DFT results

According to rev-vdW-DF2, Al(acac)Cl adsorbed on Al/Ru-terminated RuAl(110) (acac: acetylacetonate) has a d(Al_ads–Ru_surf), shortest of 2.47 angstrom, a shortest bond from adsorbate Al to surface Al of 2.77 angstrom, a d(C_ads–Ru_surf), shortest of 2.19 angstrom, a d(H_ads–Ru_surf), shortest of 1.84 angstrom, a d(C_ads–Al_surf), shortest of 2.51 angstrom and a d(O_ads–Al_surf), shortest of 1.95 angstrom.